orthorhombic lead hafnium oxide (No. 55) (-1% uniaxial strain along [010]) was studied in DFT-PBE, where its strain energy per atom equals 1.005 meV/atom and its uniaxial stress (tension positive) equals -2.095 GPa.